DFT results

Q: What does DFT (LDA) give for a Pt<sub>Au</sub> center in PdAu [R-3m, rhombohedral] (1 out of 16)?
A: The energy of substitution is 0.37 eV.

Task: estimate the DFT (LDA) result for a (100) slab of Mn<sub>2</sub>CuSn [Ama2, orthorhombic] (8.6 Å thick film).
Answer: near-Fermi-level density of states (DOS, window half-width ≈ 0.2 eV) 0.809 states/eV per atom, spin polarization near the Fermi level -20.42 % and largest local magnetic moment (spin contribution) 3.749 Bohr magnetons

Task: estimate the DFT (LDA) result for a (11-20) slab of trigonal lithium niobate (5.2 Å thick film) (remark: doubtful: it includes the strain energy of another functional's geometry).
Answer: surface formation energy 1.33 J/m²

Task: estimate the DFT-PBE result for the (110) surface of Ba2YTaO6 [Fm-3m] (6.0 Å film).
Answer: valence band maximum below the vacuum level 4.95 eV

Q: What does DFT-r2SCAN give for the (100) surface of YCrO3 [Pnma] (5.6 Å film) (remark: not the ground state)?
A: The valence band maximum below the vacuum level is 4.61 eV.

Task: estimate the DFT-PBEsol result for the (11-20) surface of MnTe [P63/mmc] (8.3 Å film) (remark: not the ground state).
Answer: mean nearest-neighbor separation 2.704 Å, vertical distance between the film's topmost and bottommost nuclei 6.636 Å and minimum distance between any two atoms 2.675 Å

Q: What does DFT-PBE give for a (100) slab of FeCl<sub>2</sub> (ferrous chloride) [P4<sub>2</sub>/mnm, tetragonal] (11.9 Å thick film) (remark: not the ground state)?
A: The surface formation energy is -0.01 J/m².

Q: What does DFT-PBEsol give for Pb<sub>5</sub>S<sub>4</sub>Se [R-3m, rhombohedral]?
A: The calculated E<sub>g</sub> is 0.19 eV.